{"compound": "NaCuIn2Se4", "space_group": "I-42m", "method": "DFT (PBEsol)", "cell volume per atom [Å³ per atom]": 26.9}
{"compound": "Pt5Ni2", "space_group": "I4/mmm", "system": "+0.5% uniaxial strain along [110]", "method": "MACE-MPA-0 (machine-learned potential)", "cell volume per atom [Å³ per atom]": 14.5}
{"compound": "PbTi3O7", "space_group": "P2_1/m, No. 11", "system": "-1% uniaxial strain along [100]", "method": "DFT (r2SCAN)", "unit cell dimension a [Å]": 6.545, "lattice parameter b [Å]": 3.825, "c lattice constant [Å]": 10.79, "ρ_calc [g cm⁻³]": 5.746, "mean nearest-neighbour distance [Å]": 1.913, "distance from oxygen to the closest atom in its first coordination shell [Å]": 1.766, "measured": "unstrained PbTi3O7 (monoclinic, P21/m): density = 5790 kg/m³"}
{"compound": "SNF", "space_group": "P-42_1c, No. 114", "method": "r²SCAN+D3(BJ)", "median ħω of optical transitions [eV]": 8.836}
{"compound": "YSc4BN6", "space_group": "P2/m", "method": "DFT (r2SCAN)", "cell volume per atom [Å³ per atom]": 11.4}
{"compound": "CeIrAl4Si2", "space_group": "P4/mmm", "method": "PET-OMat-S (machine-learned potential)", "formation energy per atom [eV atom⁻¹]": -0.63}
{"compound": "RhCo3Ni2", "space_group": "Amm2", "system": "-2.4% biaxial strain in the (001) plane", "method": "DFT (PBEsol)", "net spin moment [μB per atom]": 1.20}
{"compound": "Zn4O3S", "space_group": "I-42m, No. 121", "system": "-0.8% uniaxial strain along [110]", "method": "DFT (r2SCAN)", "mh* (harmonic average over directions) [m0]": 0.542, "strain energy per atom [meV atom⁻¹]": 0.284, "uniaxial stress (tension positive) [GPa]": -0.840}